Simulation summary

- Bi8Te3 (space group R-3m), -1.5% biaxial strain in the (0001) plane: revTPSS computed energy gap 0.00 eV